Calculated properties

When S on N's site next to interstitial H in wurtzite GaN (P63mc) (charge 0, Cs symmetry) is calculated with r²SCAN, the length of the shortest H–Ga bond at the defect center is 1.617 Å and the total spin magnetic moment is 0 μB.

We ran HSE06 at r2SCAN's lattice on the V_{O}–H_{i} pair in ZnGaInO4 (No. 10) (Cs-symmetry configuration with q = +1, row-wise Ga–Zn order) and found that its d(H–Ga) at the defect (84-atom host supercell, 1 k-point) is 1.793 Å.